Computed values

An O atom (bonded to 2 In and 2 Zn at 1.93 to 2.20 Å) in non-crystalline In–Ga–Zn oxide with [In]:[Ga]:[Zn] = 4:1:1 (no defects, quench #4) was studied in LAK on r²SCAN geometries (remark: such values missed their lab check; a learned potential made the glass), where its ¹⁷O quadrupole coupling constant (C_Q) equals 2.01 MHz.
The reaction [C7H17NO2Si]H* + Ru(EtCp)2 → [C7H17NO2Si]Ru(EtCp)* + EtCpH (Ru(EtCp)2 = bis(ethylcyclopentadienyl)ruthenium) at a full inhibitor layer of (3-aminopropyl)triethoxysilane (bound by APTES + H* → SiC7H18NO2* + C2H6O; 1.4 per nm²), less one molecule per cell, on amorphous SiO2 surface bearing 4.1 OH groups per nm² (in-plane cell area 1.45 nm², pressure of the gas 10 Pa) was studied in transition-state theory on optB88-vdW//r²SCAN+rVV10 (remark: not checked against measurements; an unconfirmed saddle; one patch of a glass that a learned potential made; the slab has a lower form; with estimated vibrations), where its base-10 logarithm of the unimolecular rate constant from the adsorbed state in s⁻¹ at 250 °C equals -16.9.
An O atom (neighbours Ga at 1.88 Å (which has 4 O), Ga at 1.88 Å (5 O), In at 2.07 Å (5 O); 3.93 Å from the defect) at an O vacancy (charge 0; the missing O was bonded to 2 In, 1 Ga and 1 Zn; nearest metals Zn at 1.5 Å, In at 1.9 Å, Ga at 2.1 Å, In at 3.0 Å and Ga at 3.6 Å) in amorphous InGaZnO4 quenched at 3 K/ps was studied in r²SCAN (remark: not checked against measurements; a learned potential made the glass; includes a lasting rearrangement of the glass; with the core hole its sign may differ), where its initial-state chemical shift of the O 1s binding energy from its mean in the defect-free film equals 0.08 eV and its O 1s binding energy shift in the initial-state approximation, relative to the same atom without the defect equals 0.31 eV.
Within r²SCAN+rVV10, the removal of one surface atom as Rh(g) on initially clean Rh(100) after adsorption of 20.9 O atoms per nm² (1.15 nm² surface cell) (remark: not checked against measurements; a rebuilt layer, which a real surface needn't reach; an upper bound; its electronic state is in doubt; r2SCAN+rVV10's magnetism here may be an artefact; this coverage is unstable against its neighbours, or a lower structure was missed) is found to have a lowest removal energy found among the sites, with any ligands supplied by the surface of 6.62 eV.